## Si3C2Ge (space group C222)
r2SCAN results
volume per atom: 13 Å³/atom

## HfSe2Te2Ti (space group P3m1, trigonal)
PBEsol+DMFT results
max. long-lived d moment (PM state): 0.102 Bohr magnetons
largest unscreened (instantaneous) d-shell local moment: 1.500 Bohr magnetons
m*/m_band: 1.104

## As3In4S4SbSi4 (space group R3m, rhombohedral)
r2SCAN results
volume per atom: 25 Å³/atom

## BiN3Pu4 (space group Pm-3m, cubic)
PBEsol results
remark: doubtful
highest spin moment of any atom: 4.629 Bohr magnetons

## Ag2GeO4Pb (space group I222, orthorhombic)
LDA results
electron band mass: 0.73 m0

## Ir2Ta (space group Cmmm, orthorhombic), uniaxial strain ∥ [100]: -3%
r2SCAN results
density of states within about 0.2 eV of the Fermi energy: 0.449 states/eV per atom
ΔE vs. the undeformed cell: 14.89 meV/atom
uniaxial stress (tension positive): -9.926 GPa

## GeMgO4Zn (space group Cm, monoclinic), in the MgZnHfO4 lattice
HSE06 results
remark: doubtful: a control may not isolate what it is meant to, or may not be quite as described
computed energy gap: 2.9 eV

## ZrVS3Se (space group Pm), -0.75% uniaxial strain along [010]
HSE06 results
remark: doubtful
computed energy gap: 0.3 eV

## C4H4GaI3N2 (space group P-1, triclinic), (010) plane strained biaxially by -2.4%
HSE06+D3(BJ) results
computed energy gap: 3.3 eV

## L12 TiPd3 (space group Pm-3m), -1.2% biaxial strain in the (111) plane
PBEsol results
remark: without LO-TO splitting
maximum zone-center phonon frequency (no LO-TO splitting): 237 1/cm

## CGeSi4 (space group Imm2, orthorhombic), uniaxial strain ∥ [010]: +2.4%, transverse dimensions constant
PBEsol results
density of states within about 0.2 eV of the Fermi energy: 0.045 states/eV per atom
ΔE vs. the undeformed cell: 6.720 meV/atom
uniaxial stress (tension positive): 5.394 GPa

## lithium cyanide (space group Pnma, orthorhombic), +1.2% [001]/[010] shear strain
r2SCAN results
remark: doubtful
hole conductivity effective mass (directional harmonic mean): 6.732 m0